First-principles data

With DFT (PBEsol), we obtain for trigonal PtCo₂Ni in P3m1, No. 156 (-0.8% uniaxial strain along [1-100]) a mean density of states in a window of roughly ±0.2 eV centred on EF of 0.876 states/eV per atom, an average Fermi velocity of 3.571 10⁵ m/s, a spin polarization around the Fermi energy of -59.83 %, a largest local magnetic moment (spin contribution) of 1.748 μ_B, an energy relative to the unstrained structure of 0.813 meV atom⁻¹ and a uniaxial normal stress (compression negative) of -2.649 GPa.